{"formula": "Ga1 N1", "case": "Ta-on-Ga substitution (Ta_{Ga}), charge +2, atom: N with 1 Ta at 1.95 Å and 3 Ga at 2.03 Å, 1.9 Å from the defect", "xc": "HSE06 ΔSCF on r²SCAN geometries", "remark": "such values missed their lab check", "core-level N 1s binding-energy shift (relative to the perfect crystal) [eV]": 1.36}
{"formula": "low-cristobalite SiO2 (101) facet terminated by single silanols at 4.9/nm²", "case": "N atom (in C6H15HfN2; bonded to 2 C and Hf) of the adsorbed product of the step O-Hf(NEtMe)3* → O-Hf(NEtMe)(NMeCHMe)* + HNEtMe (earlier: Hf(NEtMe)4 binds at O-H and loses NEtMe as HNEtMe), coverage = 0.61/nm2", "xc": "HSE06 ΔSCF on r²SCAN+rVV10 geometries", "remark": "not checked against measurements; the product may have lower forms", "core-level N 1s binding-energy shift (relative to N bonded to 2 C and Hf in gaseous Hf(NEtMe)4) [eV]": -0.27}
{"formula": "bare NiSi(010), in the setting Pnma, whose b is the shortest axis", "case": "N atom (bonded to 2 C and Si, and to Si of the surface) of intact adsorbed SiH(NMe2)3, coverage 0.89 per nm²", "xc": "RPBE ΔSCF on r²SCAN+rVV10 geometries", "remark": "not checked against measurements; the thin slab distorts; the surface is metastable, as it has a lower form; at best metastable, as a reacted form is lower", "core-level N 1s binding-energy shift (relative to N bonded to 2 C and Si in gaseous SiH(NMe2)3, after adding the adsorbate-free surface's work function) [eV]": 0.62}
{"formula": "Si4O5N2 on Si(001)", "case": "N atom (bonded to 1 H at 1.01 Å and 2 Si at 1.71 to 1.73 Å; 4.6 Å into the amorphous Si4O5N2 from the interface) in a stack", "xc": "r²SCAN ΔSCF on HSE06 geometries", "remark": "atoms' shifts narrowly missed their lab check; one small model of the interface", "core-level N 1s binding-energy shift (relative to the mean line inside the amorphous Si4O5N2) [eV]": 0.52}
{"formula": "Mo(110), with half a layer of O in threefold hollows (2×1)", "case": "N atom (bonded to 4 Mo of the surface) of adsorbed atomic N, coverage 0.89 per nm²", "xc": "PBEsol ΔSCF on r²SCAN+rVV10 geometries", "remark": "not checked against measurements", "core-level N 1s binding-energy shift (relative to N bonded to 3 H in gaseous NH3, after adding the adsorbate-free surface's work function) [eV]": -3.13}
{"formula": "adsorbate-free (111) surface of CoSi2 with Si/Co/Si as its top three atomic layers", "case": "N atom (bonded to 3 Si of the surface) of adsorbed atomic N, coverage = 0.91/nm2", "xc": "RPBE ΔSCF on r²SCAN+rVV10 geometries", "remark": "not checked against measurements; a bond of the surface opens", "core-level N 1s binding-energy shift (relative to N bonded to 3 H in gaseous NH3, after adding the adsorbate-free surface's work function) [eV]": -3.87}
{"formula": "Al1 N1", "case": "Ga-on-Al substitution neighboring a H interstitial (Ga_{Al}–H_{i}), charge +1, atom: N with 1 H at 1.01 Å, 2 Al at 1.89 Å and 1 Ga at 1.95 Å, 1.0 Å from the defect", "xc": "HSE06 ΔSCF on r²SCAN geometries", "remark": "such values missed their lab check", "core-level N 1s binding-energy shift (relative to the perfect crystal) [eV]": 1.60}
{"formula": "adsorbate-free W(110)", "case": "N atom (in C6H17N3Si; bonded to 2 C and Si, and to W of the surface; N-C 1.47 to 1.48 Å, N-Si 1.85 Å, N-surface W 2.31 Å) of reacted SiH(NMe2)3 (split into C6H18N3Si (on W) and H (on W)), coverage = 0.88/nm2", "xc": "RPBE ΔSCF on r²SCAN+rVV10 geometries", "remark": "not checked against measurements; other products may be lower", "core-level N 1s binding-energy shift (relative to N bonded to 2 C and Si in gaseous SiH(NMe2)3, after adding the adsorbate-free surface's work function) [eV]": 0.11}
{"formula": "monoclinic Hf1 O4 Zr1", "sg": "Pc", "case": "F-on-O substitution neighboring a N-on-O substitution (F_{O}–N_{O}), polar orthorhombic phase, Hf and Zr in alternate (001) planes, charge -2, on the O site with 2 Zr at 2.04 to 2.16 Å and 1 Hf at 2.13 Å and the O site with 2 Hf at 2.12 to 2.24 Å and 2 Zr at 2.15 to 2.26 Å, atom: N with 2 Zr at 2.12 to 2.13 Å, 2 Hf at 2.12 to 2.16 Å and 3 O at 2.59 to 2.69 Å, part of the defect", "xc": "r²SCAN ΔSCF", "remark": "such values missed their lab check", "core-level N 1s binding-energy shift (relative to N on O's site at charge -1) [eV]": -0.02, "initial-state part of the N 1s shift (relative to N on O's site at charge -1) [eV]": 0.04, "final-state (screening) part of the N 1s shift (relative to N on O's site at charge -1) [eV]": -0.06}
{"formula": "(111) surface of iridium with 25% of its fcc hollows occupied by oxygen in a 2×2 superstructure", "case": "N atom (in C10H28N5Ta; bonded to 2 C and Ta; N-C 1.32 to 1.47 Å, N-Ta 2.23 Å) of reacted Ta(NMe2)5 (split into C10H28N5Ta (on Ir and O) and 2 × H (on Ir)), coverage = 0.98/nm2", "xc": "r²SCAN ΔSCF on r²SCAN+rVV10 geometries", "remark": "not checked against measurements; other products may be lower", "core-level N 1s binding-energy shift (relative to N bonded to 2 C and Ta in gaseous Ta(NMe2)5, the mean over its unlike such atoms, after adding the adsorbate-free surface's work function) [eV]": 0.35, "initial-state part of the N 1s shift (relative to N bonded to 2 C and Ta in gaseous Ta(NMe2)5, the mean over its unlike such atoms, after adding the adsorbate-free surface's work function) [eV]": 2.58, "final-state (screening) part of the N 1s shift (relative to N bonded to 2 C and Ta in gaseous Ta(NMe2)5, the mean over its unlike such atoms, after adding the adsorbate-free surface's work function) [eV]": -2.23}
{"formula": "adsorbate-free Ru(0001)", "case": "N atom (bonded to 3 C, and to Ru of the surface; one of 2 alike) of intact adsorbed 1,3-dimethylimidazol-2-ylidene, coverage = 0.99/nm2", "xc": "RPBE ΔSCF on r²SCAN+rVV10 geometries", "remark": "not checked against measurements", "core-level N 1s binding-energy shift (relative to N bonded to 3 C in gaseous IMe, after adding the adsorbate-free surface's work function) [eV]": -0.64}
{"formula": "adsorbate-free Rh(111)", "case": "N atom (bonded to O, and to 3 Rh of the surface) of intact adsorbed NO, coverage = 1.01/nm2", "xc": "RPBE ΔSCF on r²SCAN+rVV10 geometries", "remark": "not checked against measurements", "core-level N 1s binding-energy shift (relative to N bonded to 3 H in gaseous NH3, after adding the adsorbate-free surface's work function) [eV]": -0.24}
{"formula": "Al0.25Ga0.75N capped with Si3N4 on its polar surfaces", "case": "N atom (bonded to 3 Si at 1.70 to 2.04 Å; 2.0 Å from the defect's centre; 1.8 Å into the amorphous Si3N4 from the interface at the N face (000-1) of Al0.25Ga0.75N) at a Si dangling bond (backed by three N) (charge -1; 1.0 Å into the amorphous Si3N4 from the interface at the N face (000-1) of Al0.25Ga0.75N) in a stack", "xc": "PBEsol ΔSCF on HSE06 geometries", "remark": "atoms' shifts narrowly missed their lab check; one small model of the interface; includes this model's interface dipole", "core-level N 1s binding-energy shift (relative to the mean line inside the Al0.25Ga0.75N without the defect) [eV]": -0.73, "initial-state part of the N 1s shift (relative to the mean line inside the Al0.25Ga0.75N without the defect) [eV]": -0.99, "final-state (screening) part of the N 1s shift (relative to the mean line inside the Al0.25Ga0.75N without the defect) [eV]": 0.26}
{"formula": "SiO2 over Si3N4 (model #2)", "case": "N atom (bonded to 3 Si at 1.72 to 1.93 Å; 1.9 Å from the defect's centre; 1.3 Å into the amorphous Si3N4 from the interface) at a Si dangling bond (backed by three N) (charge -1; 2.3 Å into the amorphous Si3N4 from the interface) in a stack", "xc": "HSE06 ΔSCF", "remark": "atoms' shifts narrowly missed their lab check; one small model of the interface", "core-level N 1s binding-energy shift (relative to the same atom without the defect) [eV]": -1.50}
{"formula": "sandwich of non-crystalline Al2O3 between TaN(001) slabs (oxygen content raised by 4.8 atoms per nm²)", "case": "N atom (bonded to 5 Ta at 2.07 to 2.34 Å; 2.3 Å from the defect's centre; 4.0 Å into the electrode from the electrode's outer plane) at interstitial O (3.3 Å into the electrode from the electrode's outer plane) in a stack", "xc": "LAK ΔSCF on r²SCAN geometries", "remark": "atoms' shifts narrowly missed their lab check; one small model of the interface; the stack has a lower, rebuilt form; includes a wider rearrangement of the stack", "core-level N 1s binding-energy shift (relative to the same atom without the defect) [eV]": -1.12}
{"formula": "amorphous Al2O3 with 7.2 OH per nm²", "case": "N atom (bonded to 2 C and Al; one of 2 alike) of intact adsorbed Al(NMe2)3, coverage 0.90 per nm²", "xc": "r²SCAN ΔSCF on r²SCAN+rVV10 geometries", "remark": "not checked against measurements; one small patch, and a learned potential made the glass; the surface is metastable, as it has a lower form; at best metastable, as a reacted form is lower; a bond of the surface opens", "core-level N 1s binding-energy shift (relative to N bonded to 2 C and Al in gaseous Al(NMe2)3) [eV]": -0.74, "initial-state part of the N 1s shift (relative to N bonded to 2 C and Al in gaseous Al(NMe2)3) [eV]": -0.11, "final-state (screening) part of the N 1s shift (relative to N bonded to 2 C and Al in gaseous Al(NMe2)3) [eV]": -0.63}
{"formula": "2H-WS2", "case": "C-on-S substitution neighboring a N-on-S substitution (C_{S}–N_{S}), 2H polytype, at the measured lattice, charge -1, atom: N with 1 C at 1.68 Å and 3 W at 2.04 Å, part of the defect", "xc": "r²SCAN ΔSCF", "remark": "such values missed their lab check", "core-level N 1s binding-energy shift (relative to N on S's site at charge -1) [eV]": 1.28, "initial-state part of the N 1s shift (relative to N on S's site at charge -1) [eV]": 1.11, "final-state (screening) part of the N 1s shift (relative to N on S's site at charge -1) [eV]": 0.17}
{"formula": "beta-Si3N4", "sg": "P63/m", "case": "Pt-on-Si substitution (Pt_{Si}), charge 0, atom: N with 2 Si at 1.70 to 1.71 Å and 1 Pt at 1.88 Å, 1.9 Å from the defect", "xc": "HSE06 ΔSCF on r²SCAN geometries", "remark": "such values missed their lab check", "core-level N 1s binding-energy shift (relative to the same site in the perfect crystal) [eV]": -0.13, "core-level N 1s binding-energy shift (relative to the mean over N's sites in the perfect crystal) [eV]": -0.44}
{"formula": "bare (10-10) facet of hexagonal wurtzite ZnO", "case": "N atom (in C4H12HfN2; bonded to 2 C and Hf, and to Zn of the surface; one of 2 alike) of the adsorbed product of the step Hf(NMe2)3* → Hf(NMe2)2* + NMe2* (earlier: Hf(NMe2)4 dissociates at its bond to NMe2), coverage = 0.75/nm2", "xc": "HSE06 ΔSCF on r²SCAN+rVV10 geometries", "remark": "not checked against measurements; the product may have lower forms", "core-level N 1s binding-energy shift (relative to N bonded to 2 C and Hf in gaseous Hf(NMe2)4) [eV]": 0.42}
{"formula": "hexagonal La2O3", "sg": "P-3m1", "case": "N-on-O substitution neighboring the O vacancy (N_{O}–V_{O}), charge +1, on the O site with 4 La at 2.37 to 2.45 Å and the O site with 6 La at 2.73 Å, atom: N with 6 La at 2.51 to 2.98 Å and 2 O at 3.16 Å, part of the defect", "xc": "PBEsol ΔSCF on r²SCAN geometries", "remark": "such values missed their lab check", "core-level N 1s binding-energy shift (relative to N on O's site at charge -1) [eV]": 0.20}
{"formula": "GaN capped with SiO2 on its polar surfaces", "case": "N atom (bonded to 4 Ga at 1.94 to 1.95 Å; 5.0 Å from the defect's centre; 4.0 Å into the GaN from the interface at the Ga face (0001) of GaN) at interstitial H (charge -1; 5.2 Å into the GaN from the interface at the Ga face (0001) of GaN) in a stack", "xc": "HSE06 ΔSCF", "remark": "atoms' shifts narrowly missed their lab check; one small model of the interface", "core-level N 1s binding-energy shift (relative to the same atom without the defect) [eV]": -0.30}
{"formula": "As1 Ga1", "case": "N-on-As substitution neighboring the As vacancy (N_{As}–V_{As}), charge -1, atom: N with 4 Ga at 2.04 to 2.11 Å, part of the defect", "xc": "PBEsol ΔSCF on r²SCAN geometries", "remark": "such values missed their lab check; one k-point can split like atoms by about 0.3 eV", "core-level N 1s binding-energy shift (relative to N on As's site at charge 0) [eV]": -0.41}
{"formula": "pristine TiN(100)", "case": "N atom (bonded to 3 F, and to Ti of the surface) of intact adsorbed NF3, coverage = 0.86/nm2", "xc": "PBEsol ΔSCF on r²SCAN+rVV10 geometries", "remark": "not checked against measurements; at best metastable, as a reacted form is lower", "core-level N 1s binding-energy shift (relative to N bonded to 3 F in gaseous NF3, after adding the adsorbate-free surface's work function) [eV]": -6.31}
{"formula": "bare amorphous InGaZnO4", "case": "N atom (bonded to 2 C and Sn, and to Zn of the surface) of intact adsorbed Sn(NMe2)4, coverage 0.86 per nm²", "xc": "HSE06 ΔSCF on r²SCAN+rVV10 geometries", "remark": "not checked against measurements; one small patch, and a learned potential made the glass", "core-level N 1s binding-energy shift (relative to N bonded to 2 C and Sn in gaseous Sn(NMe2)4) [eV]": 1.35}